DFT results

Task: estimate the PBEsol at r2SCAN's lattice result for the complex formed by a N dopant on a C site and a Si monovacancy in 3C-SiC (3C polytype, charge -1, C3v symmetry).
Answer: mean separation of the defect's nitrogen atom from 3 neighbouring silicon atoms 1.774 Å